DFT results

Within CCSD(T)//ωB97X-D3(BJ), the TeO + Br channel of gas-phase TeOBr dissociation (remark: not checked against measurements) is found to have a bond dissociation energy D_0 of 2.00 eV.

the gas-phase dissociation MeNH2 → CH3 + NH2 (parent molecule: methylamine) was studied in CCSD(T)//ωB97X-D3(BJ) (remark: not checked against measurements), where its bond dissociation energy D_0 equals 3.52 eV.